## NaLiZn<sub>2</sub>N<sub>2</sub> (P-4m2, tetragonal)
DFT (r2SCAN) results
formation enthalpy: -0.08 eV per atom

## Ca<sub>3</sub>EuYbO<sub>5</sub> (P4/nmm, tetragonal)
DFT (r2SCAN) results
formation enthalpy: -3.16 eV per atom

## Ba2YTaO6 (Fm-3m)
DFT (r2SCAN) results
formation enthalpy: -3.48 eV per atom

## OsCl<sub>4</sub> (P-31m, trigonal)
DFT (r2SCAN) results
magnetization M: 0.00 Bohr magnetons per atom

## LaIrGe<sub>3</sub> (I4mm, tetragonal)
DFT (r2SCAN) results
formation enthalpy: -0.77 eV per atom

## AlNbN2 (P63mc)
DFT (r2SCAN) results
volume per atom: 10.7 A^3/atom

## Ti<sub>5</sub>B<sub>4</sub>S<sub>3</sub> (P-6m2, hexagonal)
DFT-PBE results
magnetization M: 0.00 Bohr magnetons per atom

## CoZn (P4/mmm, tetragonal)
DFT (r2SCAN) results
maximum local magnetic moment: 1.49 μB
spontaneous magnetization: 0.67 T
unsigned degree of spin polarisation at E<sub>F</sub>: 1 %
ferromagnetic stabilization energy relative to the lowest competing magnetic order: 27.8 meV per magnetic atom

## NbO<sub>2</sub>F (P3<sub>1</sub>21, trigonal)
DFT (r2SCAN) results
density: 3.97 g cm⁻³
energy relative to competing phases: -41 meV per atom
atomization energy per atom: 6.35 eV per atom
experiment: NbO2F (cubic, Pm-3m): density = 4 g/cm³ (298 K)

## Ba<sub>2</sub>BN<sub>2</sub>Br (R-3m, rhombohedral)
hybrid DFT (HSE06) results
calculated bandgap energy: 3.30 eV

## CsTaS3 (Cmc21)
hybrid DFT (HSE06) results
calculated E<sub>g</sub>^dir: 1.13 eV

## PbHgF4 (Fddd)
optB86b-vdW results
formation enthalpy: -1.98 eV per atom